compound & symmetry & case & functional & remark & result \\
\hline
gas-phase ligand-exchange reaction TiH₃Cl + AlH₃ → TiH₄ + AlH₂Cl & - & - & r2SCAN-D4//ωB97X-D3(BJ) & not checked against measurements & reaction enthalpy at 298 K 57.0 kJ/mol \\
Mo₃Si & Pm3̄n & one He atom captured by the Si monovacancy & PBEsol on rescaled r2SCAN geometries & not checked against measurements & log10 of the vacancies per host atom needed to trap half of the He (100 °C) -43.1; log10 of the vacancies per host atom needed to trap half of the He (400 °C) -24.4; log10 of the vacancies per host atom needed to trap half of the He (800 °C) -15.7 \\
α-quartz SiO2 & P3221 & Al on Si's site next to interstitial F, net spin 0 μB at charge 0 and 1 μB at charge -1 & HISS & the same atoms are lower as another defect; this method missed its lab check & transition level above valence band (0/-1) 3.04 eV; transition level below conduction band (0/-1) 5.93 eV \\
1L H-WTe₂ on polar 1L Ga₂S₃ (α-In₂Se₃ type) & - & 1×1 on 1×1 cells, the polar layer strained to fit, the polar layer's dipole away from H-WTe2, which lies on its sixfold side & optB86b-vdW & not checked against measurements; rough, as the gap is nearly or fully closed; sensitive to the choice of valence shells & interlayer binding energy 24.20 meV/Å²; interlayer spacing between the facing atomic planes 3.200 Å \\
amorphous indium-gallium oxide (2:1 In:Ga) & - & O atom (bonded to 2 In and 1 Ga; to 3 In and 1 Ga without the defect; 2.98 Å from the defect) at interstitial H (charge -1; as a hydroxyl; nearest metals In at 2.8 Å, In at 2.8 Å, In at 3.0 Å, In at 3.0 Å and In at 3.2 Å) & HSE06 on r2SCAN geometries & such values missed their lab check; a learned potential made the glass; metals trap two of the electrons, and in HSE06 such forms are almost never as stable as charge +1; includes a lasting rearrangement of the glass & quadrupole coupling C_Q of ¹⁷O 5.91 MHz \\
am-Ta₂O₅ with a surface OH concentration of 4.7 per nm² & - & C atom (in C9H17N2Zr; bonded to 3 H and N; one of 4 alike) of the adsorbed product of the step O-H* + ZrCp(NMe2)3 → O-Zr(C5H5)(NMe2)2* + HNMe2, coverage 0.79 per nm² & r2SCAN ΔSCF on r2SCAN+rVV10 geometries & its lab check passed, but had no case like this; one small patch, and a learned potential made the glass; the surface is metastable, as it has a lower form; the product may have lower forms & core-level C 1s binding energy (from the vacuum level of the adsorbate-free surface, calibrated to one measured line) 290.61 eV \\
single interstitial Nb atom in a-Si₃N₄ & - & mean over cells' lowest sites & DFT-r2SCAN & not checked against measurements; a learned potential made the glass; the guest binds to a flaw of the glass in some cells & transition level above valence band (+3/+2) 0.33 eV; transition level above valence band (+2/+1) 1.18 eV; transition level above valence band (+1/0) 1.76 eV \\
Ca-doped polar orthorhombic ZrO₂ (Pca2₁) with Ca on 6.25% of cation sites and charge-compensating vacancies on 3.12% of O sites & - & (001) film at +2% biaxial strain, one quasi-random Zr30Ca2O62 cell, uniform polarization reversal with oxygen crossing the cation planes, through Pbcm & DFT-r2SCAN & not checked against measurements; the polar phase is strongly distorted & switching barrier 162.4 meV per formula unit; energy of the reversed state relative to the start, with the dopants left in place 2.9 meV per formula unit; spontaneous polarization (half the charge switched along c) 76.0 μC/cm² \\